Simulation summary

DFT (LDA) predicts that ordered Hf₀.₅Zr₀.₅Mn₂ (F4̄3m) (↑↑↓↓ spin order) has a density of states within about 0.2 eV of the Fermi level of 1.698 states/eV per atom and an energy relative to the parallel start of 9.605 meV per Mn atom. DFT (r2SCAN) gives Nb₂Mo₂AgCu₃ (P4mm) a density of states within about 0.2 eV of the Fermi level of 0.758 states/eV per atom. HSE03 gives Mo₂Co₅Ir (Amm2) a density of states within about 0.2 eV of the Fermi level of 0.524 states/eV per atom, a spin polarisation near the Fermi level of 13.09 % and a largest spin moment on one atom of 1.735 μB. DFT (r2SCAN) predicts that Co4Ag3 (R-3m) (-0.75% uniaxial strain along [11-20]) has a density of states within about 0.2 eV of the Fermi level of 0.583 states/eV per atom, a spin polarisation near the Fermi level of -56.45 %, a largest spin moment on one atom of 1.992 μB, an energy relative to the unstrained cell of 0.381 meV/atom and a uniaxial stress, positive in tension of -1.338 GPa. SCAN predicts that Hg₃SnSe₂Te₂ (P4mm) has a density of states within about 0.2 eV of the Fermi level of 0.395 states/eV per atom. DFT (PBEsol) gives full-Heusler MnCo₂Sb a density of states within about 0.2 eV of the Fermi level of 0.745 states/eV per atom, a mean Fermi velocity of 2.685 10⁵ m/s, a spin polarisation near the Fermi level of -41.84 %, a largest spin moment on one atom of 3.410 μB, a magnetocrystalline anisotropy (positive for an easy axis) of 0.000 meV/atom and a magnetocrystalline anisotropy per volume (positive for an easy axis) of 0.000 MJ/m³. mBEEF predicts that CaCrF₆ (R3̄m) has a density of states within about 0.2 eV of the Fermi level of 0.578 states/eV per atom, a spin polarisation near the Fermi level of 100 % and a largest spin moment on one atom of 2.077 μB. WC predicts that VAs₂ (I4/mmm) has a density of states within about 0.2 eV of the Fermi level of 0.660 states/eV per atom and a mean Fermi velocity of 5.179 10⁵ m/s. DFT (LDA) predicts that SrAuAs (P6̄m2) (+2.4% (0001) biaxial strain) has a density of states within about 0.2 eV of the Fermi level of 0.211 states/eV per atom, a mean Fermi velocity of 3.775 10⁵ m/s, an energy relative to the unstrained cell of 16.78 meV/atom and a mean in-plane stress, positive in tension of 4.586 GPa. DFT (PBEsol) gives LaPtAu₂ (C2/c) (+2.4% uniaxial strain parallel to [100]) a density of states within about 0.2 eV of the Fermi level of 0.434 states/eV per atom, an energy relative to the unstrained cell of 2.791 meV/atom and a uniaxial stress, positive in tension of 1.758 GPa. DFT (r2SCAN) gives La₂TiAlSe₆ (Fm3̄m) (remark: doubtful) a density of states within about 0.2 eV of the Fermi level of 0.683 states/eV per atom. SCAN predicts that alpha′-Ag₃In (+2.4% uniaxial strain parallel to [110]) has a density of states within about 0.2 eV of the Fermi level of 0.282 states/eV per atom and a mean Fermi velocity of 12.65 10⁵ m/s.